We ran DFT (r2SCAN) on LiBC (space group P63/mmc) and found that its shear modulus G is 140 GPa and its modulus of elasticity in tension is 324 GPa.

When Nb2Cu2Be15 (space group R-3m) is calculated with DFT (r2SCAN), the shear modulus G is 142 GPa and the modulus of elasticity in tension is 325 GPa.